Fr₂LuAgBr₆ (Fm-3m) / DFT (r2SCAN) / average volume per atom: 35.3 A^3/atom
AuCdCuZn (F-43m) / DFT (PBEsol) / lowest zone-center optical phonon frequency (negative if imaginary): 103.8 cm^-1
CaGaAsO (P6₃mc) / DFT (r2SCAN) / effective mass of electrons: 0.29 m_e
BeCdHgZnS₄ (Pm) / DFT (PBEsol) (remark: without LO-TO splitting) / highest optical phonon frequency at Γ: 512 cm^-1